A neutral Al-on-Mg antisite in MgAl2GeN4 [I-42m] (40-atom cell) was studied in DFT-r2SCAN, where its calculated widest band gap in the vicinity of the Fermi level equals 3.835 eV and its calculated energy gap between occupied and unoccupied states equals 0.000 eV.